Calculated properties

WNb2SiGe5 [C2] / DFT (r2SCAN) / average distance from Si to its 14 nearest neighbors 2.905 Å / average distance from Ge to its 14 nearest neighbors 2.918 Å
AlNi3Ru2Si4 [Cmmm] / DFT (r2SCAN) / average distance from Si to its 14 nearest neighbors 2.643 Å